DFT results

Al(iPr-amd)I2 adsorbed on Al/Cu-terminated η2-CuAl(001) (axes b < c < a), iPr-amd: N,N'-diisopropylacetamidinate by detailed balance with unit sticking on rev-vdW-DF2 (remark: this method missed its lab check on binding energies; some starts fell apart, so it may be short-lived) => log10 k<sub>des</sub>(200 °C) in s⁻¹ -0.5, log10 k<sub>des</sub>(300 °C) in s⁻¹ 3.0, log10 k<sub>des</sub>(400 °C) in s⁻¹ 5.4